Calculated properties

Formula & Space group & Case & Theory & Remark & ΔM_tot per vacancy [μB] \\
\hline
rhombohedral In5Al3(BO3)8 & R-3 & neutral V_O & r2SCAN meta-GGA & - & 0.00 \\
rhombohedral silver chromium diselenide & R3m & neutral V_Ag & r²SCAN+rVV10 & - & 0.23 \\
cubic Er-Os-Ag compound Er8Os5Ag3 & Pm-3m & neutral V_Os & r2SCAN meta-GGA & 4f moments left out & 0.00 \\
orthorhombic Sr4GeTe2 & Pbam & neutral V_Te & r²SCAN+rVV10 & - & 0.00 \\
LuGeSe3 & R-3 & neutral Se vacancy & HSE06+D3 & - & 0.00 \\
tetragonal Sr4GeSe2 & I-42d & neutral V_Se & r2SCAN meta-GGA & - & 0.00 \\
rhombohedral Cu3Ta4O12 (copper tantalum oxide) & R3c & neutral V_O & r2SCAN meta-GGA & - & -2.01 \\
cubic KBa7Bi4Sc4O24 & P-43m & neutral V_O & r2SCAN meta-GGA & - & 0.00 \\
cubic Ba2TiTaO6 (barium titanium tantalum oxide) & Fm-3m & neutral V_O & r2SCAN meta-GGA & - & -1.2 \\
triclinic La8LuSc7SbAsSe12S8Br2 & P1 & neutral V_Br & r2SCAN meta-GGA & - & 1 \\
orthorhombic CsBeSiH5 & Pnnm & neutral V_Si & r2SCAN meta-GGA & - & 0.00 \\
orthorhombic BaAgInSe3 (barium silver indium selenide) & Cmcm & neutral V_Ag & r²SCAN+rVV10 & - & 0.00 \\
La2NdCuAl2O9 & P2/c & neutral O vacancy & r2SCAN meta-GGA & 4f moments left out & 0.00 \\
orthorhombic Sr3Ag2As3 (strontium silver arsenide) & Cmcm & neutral V_Ag & r2SCAN meta-GGA & - & 0.00 \\
cubic Ba4Pt6O19 (barium platinum oxide) & I23 & neutral V_O & r2SCAN meta-GGA & - & 0.30 \\
tetragonal Ti-Cu-Au compound Ti4CuAu3 & P4/nmm & neutral V_Cu & r2SCAN meta-GGA & - & 0.00 \\
monoclinic Sr23SiO24 & Cm & neutral V_Sr & r2SCAN meta-GGA & - & 0.00 \\
monoclinic KNaPb4Bi2Se4S4 & P2/m & neutral V_Pb & r2SCAN meta-GGA & - & 0.00 \\
orthorhombic NbPdTe5 (niobium palladium telluride) & Pmma & neutral V_Nb & r²SCAN+rVV10 & - & 0.00 \\
rhombohedral Ba2Ta15O32 (barium tantalum oxide) & R-3 & neutral V_O & r2SCAN meta-GGA & - & 0.00 \\
CsBa6Zr7O21 & R-3 & neutral O vacancy & r2SCAN meta-GGA & - & 0.00 \\
Cu6CdAl8ThO24 & Pm-3 & neutral O vacancy & r2SCAN meta-GGA & - & 2 \\
PbPa2O6 & Immm & neutral O vacancy & r2SCAN meta-GGA & unsure & 0.00 \\
orthorhombic Mg6Zn11As2Te14 & Fmm2 & neutral V_Zn & r2SCAN meta-GGA & - & 0.00 \\